crystal, system, theory, remark, result
cleavage of adsorbed SiH4 into adsorbed SiH3 and one H adatom on the Si-terminated (021) face of TiSi2 in the C49 structure (lattice constants ordered a < c < b), -, harmonic transition-state theory on RPBE//rev-vdW-DF2, "the reactant is unbound in this method, so this means little", log10 of the forward rate constant in s⁻¹ (200 °C) 11.5; log10 of the forward rate constant in s⁻¹ (300 °C) 11.7; log10 of the forward rate constant in s⁻¹ (400 °C) 11.8
dissociation of adsorbed SiH3F into adsorbed SiH2F and an adsorbed H atom on Si-terminated IrSi(011) (axes b < a < c), -, harmonic transition-state theory on optB88-vdW//rev-vdW-DF2, the same calculation in rev-vdW-DF2 missed its lab check on barriers; it probably has a faster way to split; DFT didn't follow the whole path; the saddle is mainly another motion than the bond's breaking, "log10 of the forward rate constant in s⁻¹ (200 °C) 12.1; log10 of the forward rate constant in s⁻¹ (300 °C) 12.1; log10 of the forward rate constant in s⁻¹ (400 °C) 12.1; log10 of the backward rate constant in s⁻¹ (300 °C, per site at unit coverages) 1.2; log10 of the reaction probability per collision from the gas (300 °C) -0.5"
"loss of one O atom from adsorbed CF3CO to the Ir(111) surface, leaving CCF3* and O*", -, harmonic transition-state theory on optB88-vdW//rev-vdW-DF2, the same calculation in rev-vdW-DF2 missed its lab check on barriers, "log10 of the forward rate constant in s⁻¹ (200 °C) -2.1; log10 of the forward rate constant in s⁻¹ (300 °C) 0.5; log10 of the forward rate constant in s⁻¹ (400 °C) 2.4; log10 of the backward rate constant in s⁻¹ (300 °C, per site at unit coverages) -3.0"
splitting of adsorbed cyclo[CH(SiH2)CHCHCHCH] into adsorbed Cp and adsorbed SiH2 on the Si-terminated (10-12) facet of TaSi2, -, harmonic transition-state theory on rev-vdW-DF2, this method missed its lab check on barriers, "log10 of the forward rate constant in s⁻¹ (200 °C) 3.6; log10 of the forward rate constant in s⁻¹ (300 °C) 5.5; log10 of the forward rate constant in s⁻¹ (400 °C) 6.8; log10 of the backward rate constant in s⁻¹ (300 °C, per site at unit coverages) 7.1"
the reaction cod* + O* → cyclo[CH2CH2CHCHCH2CHCHCH]* + OH* on Cu(111), "cod: 1,5-cyclooctadiene", harmonic transition-state theory on RPBE//rev-vdW-DF2, -, "log10 of the forward rate constant in s⁻¹ (200 °C, per site at unit coverages) 4.1; log10 of the forward rate constant in s⁻¹ (300 °C, per site at unit coverages) 5.5; log10 of the forward rate constant in s⁻¹ (400 °C, per site at unit coverages) 6.5; log10 of the backward rate constant in s⁻¹ (300 °C, per site at unit coverages) 6.6"
the reaction H2O* → OH* + H* on Al/Sc-terminated Al3Sc(111), -, harmonic transition-state theory on RPBE//rev-vdW-DF2, -, "log10 of the forward rate constant in s⁻¹ (200 °C) 5.7; log10 of the forward rate constant in s⁻¹ (300 °C) 6.8; log10 of the forward rate constant in s⁻¹ (400 °C) 7.6; log10 of the backward rate constant in s⁻¹ (300 °C, per site at unit coverages) -0.5; log10 of the reaction probability per collision from the gas (300 °C) -4.6"
formation of CHCCHCHC* and adsorbed atomic carbon from CCHCHCCHC* on rhodium (111) precovered with I at an areal density of 3.0 at./nm², 1.01 nm² surface supercell, harmonic transition-state theory on rev-vdW-DF2, this method missed its lab check on clean surfaces' barriers, "log10 of the forward rate constant in s⁻¹ (200 °C) -1.1; log10 of the forward rate constant in s⁻¹ (300 °C) 1.4; log10 of the forward rate constant in s⁻¹ (400 °C) 3.1; log10 of the backward rate constant in s⁻¹ (300 °C, per site at unit coverages) 0.9"
the reaction Hdmap* → dmap* + H* on Ni-terminated δ-Ni2Si(100) (axes b < a < c), "Hdmap: 1-dimethylamino-2-propanol, dmap: 1-dimethylamino-2-propoxide", harmonic transition-state theory on rev-vdW-DF2, this method missed its lab check on barriers, "log10 of the forward rate constant in s⁻¹ (200 °C) 5.3; log10 of the forward rate constant in s⁻¹ (300 °C) 6.6; log10 of the forward rate constant in s⁻¹ (400 °C) 7.5; log10 of the backward rate constant in s⁻¹ (300 °C, per site at unit coverages) 2.4; log10 of the reaction probability per collision from the gas (300 °C) 0.0"
reaction step from N(CH3)2* and N2H4* to HN(CH3)2* and NH2NH* on the Mo(321) facet, -, harmonic transition-state theory on r²SCAN+rVV10//rev-vdW-DF2, the same calculation in rev-vdW-DF2 missed its lab check on barriers; a much lower path may exist, "log10 of the forward rate constant in s⁻¹ (200 °C, per site at unit coverages) 0.3; log10 of the forward rate constant in s⁻¹ (300 °C, per site at unit coverages) 2.4; log10 of the forward rate constant in s⁻¹ (400 °C, per site at unit coverages) 3.9; log10 of the backward rate constant in s⁻¹ (300 °C, per site at unit coverages) 3.5"
AlH(CH3)I dissociation into AlHI and CH3 on the Al-terminated (110) surface of γ-TiAl, -, harmonic transition-state theory on r²SCAN+rVV10//rev-vdW-DF2, the same calculation in rev-vdW-DF2 missed its lab check on barriers; the slab's lower magnetic state isn't used, "log10 of the forward rate constant in s⁻¹ (200 °C) 8.2; log10 of the forward rate constant in s⁻¹ (300 °C) 8.9; log10 of the forward rate constant in s⁻¹ (400 °C) 9.4; log10 of the backward rate constant in s⁻¹ (300 °C, per site at unit coverages) 11.9; log10 of the reaction probability per collision from the gas (300 °C) 0.0"
surface reaction CHNC(CH3)NC* + O* ⟶ CNC(CH3)NC* + OH* on the Ni(111) slab, -, harmonic transition-state theory on rev-vdW-DF2, this method missed its lab check on barriers, "log10 of the forward rate constant in s⁻¹ (200 °C, per site at unit coverages) 4.2; log10 of the forward rate constant in s⁻¹ (300 °C, per site at unit coverages) 5.9; log10 of the forward rate constant in s⁻¹ (400 °C, per site at unit coverages) 7.2; log10 of the backward rate constant in s⁻¹ (300 °C, per site at unit coverages) 0.6"
reaction Co(iPr-amd)* → Co(CH3CH(CH2)NC(CH3)NCH(CH3)CH3)* + H* on Co(0001), "iPr-amd: N,N'-diisopropylacetamidinate", harmonic transition-state theory on RPBE//rev-vdW-DF2, -, "log10 of the forward rate constant in s⁻¹ (200 °C) 1.7; log10 of the forward rate constant in s⁻¹ (300 °C) 3.7; log10 of the forward rate constant in s⁻¹ (400 °C) 5.1; log10 of the backward rate constant in s⁻¹ (300 °C, per site at unit coverages) 4.6"
CH3C(C)(CH3)NH2* dissociation into CH3C(C)CH3* and NH2* on Ru(0001), -, harmonic transition-state theory on RPBE//rev-vdW-DF2, -, "log10 of the forward rate constant in s⁻¹ (200 °C) 3.1; log10 of the forward rate constant in s⁻¹ (300 °C) 4.9; log10 of the forward rate constant in s⁻¹ (400 °C) 6.2; log10 of the backward rate constant in s⁻¹ (300 °C, per site at unit coverages) 0.8"
reaction Ru(Me-amd)2* → Ru(CH3NC(CH3)NCH2)(Me-amd)* + H* on Al-terminated RuAl(100), "Me-amd: N,N'-dimethylacetamidinate", harmonic transition-state theory on r²SCAN+rVV10//rev-vdW-DF2, "the same calculation in rev-vdW-DF2 missed its lab check on barriers; the barrier may be too low, as DFT didn't follow the whole path", "log10 of the forward rate constant in s⁻¹ (200 °C) -5.5; log10 of the forward rate constant in s⁻¹ (300 °C) -2.4; log10 of the forward rate constant in s⁻¹ (400 °C) -0.3; log10 of the backward rate constant in s⁻¹ (300 °C, per site at unit coverages) -2.3"
Ti(CH2)Cl3(ads) → TiCl3(ads) + CH2(ads) on mixed-terminated (N/Ti) TiN(100), -, harmonic transition-state theory on optB88-vdW//rev-vdW-DF2, the same calculation in rev-vdW-DF2 missed its lab check on barriers; an earlier saddle may be higher, "log10 of the forward rate constant in s⁻¹ (200 °C) -8.9; log10 of the forward rate constant in s⁻¹ (300 °C) -5.1; log10 of the forward rate constant in s⁻¹ (400 °C) -2.4; log10 of the backward rate constant in s⁻¹ (300 °C, per site at unit coverages) 8.2"
the reaction Ni(dmap)2* → Ni(CH3N(CH3)CHCH(CH3)O)(dmap)* + H* on Si-terminated NiSi2(111), dmap: 1-dimethylamino-2-propoxide, harmonic transition-state theory on rev-vdW-DF2, this method missed its lab check on barriers, "log10 of the forward rate constant in s⁻¹ (200 °C) -6.4; log10 of the forward rate constant in s⁻¹ (300 °C) -3.0; log10 of the forward rate constant in s⁻¹ (400 °C) -0.6; log10 of the backward rate constant in s⁻¹ (300 °C, per site at unit coverages) -17.3; log10 of the reaction probability per collision from the gas (300 °C) -9.0"